Calculated properties

formula & space group & system & method & remark & result \\
\hline
MgCr$_{2}$O$_{2}$(PO$_{4}$)$_{2}$ & P$\bar{1}$, No. 2 & - & r2SCAN+U & - & bulk modulus B 121 GPa \\
AcPuO$_{4}$(OH)$_{2}$ & P$\bar{1}$, No. 2 & - & DFT-r2SCAN & - & splitting between the top valence band and the next same-spin band 0.00 eV \\
ScZrPdZn & P4mm, No. 99 & - & DFT-r2SCAN & - & intensity reflection coefficient at 450 nm 43 %; intensity reflection coefficient at 550 nm 52 %; intensity reflection coefficient at 633 nm 58 %; intensity reflection coefficient at 650 nm 58 % \\
KSn$_{3}$Br$_{7}$ & C2/m, No. 12 & - & r2SCAN+SOC & - & valence-band spin splitting 0.00 meV; valence-band spin-splitting constant 0.00 eV Å; conduction-band spin splitting 0.00 meV; spin-splitting parameter α of the conduction band 0.00 eV Å \\
CrMnFe$_{2}$ & Immm, No. 71 & - & DFT-r2SCAN & - & Cr–Mn nearest-neighbor distance 2.48 Å; d$_{NN}$(Fe–Fe) 2.48 Å \\
cobalt(III) bromide (CoBr$_{3}$) & C2/m, No. 12 & - & r2SCAN+U+rVV10 & - & magnetic moment 0.50 Bohr magnetons per atom \\
Fr$_{2}$ICl & R$\bar{3}$m, No. 166 & - & r2SCAN+rVV10 & - & Fr–Cl nearest-neighbor distance 3.56 Å; Fr–I nearest-neighbor distance 3.87 Å \\
VSe4Br & C2/c & - & DFT-r2SCAN & - & bandgap (r2SCAN, SOC not included) 0.34 eV \\
Y$_{2}$TiPt$_{3}$Al$_{4}$ & P$\bar{4}$m2, No. 115 & - & DFT-r2SCAN & - & 4d-projected electron count per Y site in the occupied bands 2.0; centroid of the occupied Y 4d PDOS (E$_{F}$ = 0) -2.35 eV; 3d-projected electron count per Ti site in the occupied bands 2.9; centroid of the occupied Ti 3d PDOS (E$_{F}$ = 0) -1.39 eV; 5d-projected electron count per Pt site in the occupied bands 9.0; centroid of the occupied Pt 5d PDOS (E$_{F}$ = 0) -3.98 eV \\
Hf3Nb2B6 & Cmmm & - & DFT-r2SCAN & - & ρ × λ (worst axis) 35.0 ×10⁻¹⁶ Ω m² \\
V6PdGa & Pm-3 & - & DFT-r2SCAN & With all its spins parallel, the crystal lies 14 meV per spin above this order in r2SCAN, which is far less than in the model. So its spins don't follow the model, and none of these values can be relied on & mean combined spin moment of each V atom and the polarization it induces 1.11 Bohr magnetons \\
HfPt$_{2}$Zn$_{2}$ & Fddd, No. 70 & - & DFT-r2SCAN & - & PDOS(E$_{F}$) of hafnium 5d orbitals per eV per atom of Hf 0.23; PDOS(E$_{F}$) of platinum 5d orbitals per eV per atom of Pt 0.074; PDOS(E$_{F}$) of zinc 3d orbitals per eV per atom of Zn 0.004 \\
CsLaFeZr$_{6}$Cl$_{18}$ & P$\bar{3}$1c, No. 163 & - & r2SCAN+rVV10 & - & m$_{e}$*[001] 2.8 mₑ \\
CsS2IO8 & C2/m & - & DFT-r2SCAN & - & ΔH$_{f}$ -1.28 eV atom⁻¹ \\
SeF & P1, No. 1 & - & r2SCAN+rVV10 & - & electron effective mass at 23° from the a axis 0.76 mₑ; effective mass m$_{n}$* for electrons 25° away from [111] 1.8 mₑ; effective mass m$_{n}$* for electrons 6° away from [1$\bar{1}$1] 3.6 mₑ \\
Sr$_{2}$Au$_{3}$P & Pmm2, No. 25 & - & DFT-r2SCAN & - & λ$_{dip}$ (reflectance) 560 nm; reflectance at the local minimum of the reflection spectrum 34 % \\
La$_{3}$Pt$_{4}$In$_{4}$ & Immm, No. 71 & - & DFT-r2SCAN & - & bulk modulus B 99 GPa \\
EuCrO$_{4}$(OH) & P2$_{1}$/c, No. 14 & - & DFT-r2SCAN & - & m$_{h}$ at 11° to [001] 23 mₑ; effective mass of holes in the b direction 37 mₑ; hole effective mass m$_{h}$* at 11° from the (100) normal 41 mₑ \\
Ba4P2Se & I41/amd & - & r2SCAN+rVV10 & - & in-plane electron effective mass m*$_{ab}$ 0.39 mₑ; m$_{e}$*[001] 0.52 mₑ \\
CaYCuS3 & P21/m & - & DFT-r2SCAN & - & average Bader charge of Ca 1.55 e; average Bader charge of Y 2.00 e; average Bader charge of Cu 0.38 e; average Bader charge of S -1.31 e \\
perovskite strontium hafnium sulfide & - & - & DFT-r2SCAN & - & rigidity modulus 43.3 GPa; Young's modulus E 110 GPa; Poisson's ratio ν 0.27; density 5.17 g/cm3; bulk modulus (K) 78.1 GPa; universal anisotropy 0.31 \\
AgBSe2 & P21 & - & r2SCAN+rVV10 & - & effective mass of holes in the b direction 1.0 mₑ; hole effective mass at 2° from [10$\bar{1}$] 2.1 mₑ; hole effective mass at 14° from [101] 3.9 mₑ \\
Rb$_{2}$TlAlSb$_{2}$ & Ibam, No. 72 & Sb-121 Mossbauer data & r2SCAN+rVV10 & - & isomeric shift of Sb referred to InSb 0.27 mm/s; electric quadrupole interaction parameter eQV_zz for antimony -3.58 mm/s; Sb-site V$_{zz}$ 8.17 ×10²¹ V/m²; Sb quadrupolar asymmetry parameter η$_{Q}$ 0.42 \\
CaAg$_{3}$Au$_{2}$ & C2/m, No. 12 & - & DFT-r2SCAN & - & intensity reflection coefficient at 450 nm 65 %; intensity reflection coefficient at 550 nm 75 %; intensity reflection coefficient at 633 nm 77 %; intensity reflection coefficient at 650 nm 77 % \\
La2CoHfO6 & P21/c & - & DFT-HSE06 & - & calculated smallest direct gap 4.59 eV; calculated energy gap including spin-orbit interaction 4.48 eV \\
LiGaZrCl$_{6}$ & P$\bar{3}$1c, No. 163 & - & r2SCAN+rVV10 shifted to the HSE06 gap & - & photon energy at which the direct absorption coefficient reaches 1 μm⁻¹ 3.31 eV; calculated E$_{onset}$ − E$_{g}$ 0.35 eV; photon energy at which the direct absorption coefficient reaches 10 μm⁻¹ 3.44 eV; direct contribution to the absorption coefficient at 589 nm 0.00 per μm; limiting efficiency of a 0.5-micrometre-thick solar cell based on the direct absorption spectrum 2.1 % \\
CaRh6Zn5 & Immm & - & DFT-r2SCAN & - & L* value 76; redness (a*) 0.00; colour coordinate b* 1; CIELAB chroma 1 \\
Sr$_{2}$GaSn$_{3}$ & Pmm2, No. 25 & - & DFT-r2SCAN & - & average Bader charge of Sr 1.39 e; average Bader charge of Ga -0.52 e; average Bader charge of Sn -0.75 e \\
Rb$_{4}$TlY$_{3}$O$_{8}$ & R$\bar{3}$m, No. 166 & - & DFT-r2SCAN & - & hole effective mass in the ab plane 1.5 mₑ; effective hole mass along the crystallographic c axis 2.5 mₑ \\
ZrV$_{6}$Sn$_{4}$ & R$\bar{3}$m, No. 166 & - & DFT-r2SCAN & - & d$_{NN}$(V–V) 2.52 Å; V–Sn nearest-neighbor distance 2.74 Å; Zr–Sn nearest-neighbor distance 2.84 Å \\
Ni$_{2}$AlSi & P2$_{1}$, No. 4 & - & DFT-r2SCAN & - & real part of the dielectric function at 633 nm 9.4; imaginary part of the dielectric constant at a wavelength of 633 nm 23 \\
Rb$_{3}$SrMg$_{2}$F$_{9}$ & P$\bar{3}$m1, No. 164 & - & DFT-r2SCAN & - & Sr-site V$_{zz}$ -3.96 ×10²¹ V/m²; Sr quadrupolar asymmetry parameter η$_{Q}$ 0.00; modulus of the strontium nuclear quadrupole coupling e²Qq/h 29.2 MHz; maximum strontium nuclear quadrupole resonance (NQR) frequency 4.86 MHz; Mg-site V$_{zz}$ 0.135 ×10²¹ V/m²; Mg quadrupolar asymmetry parameter η$_{Q}$ 0.00 \\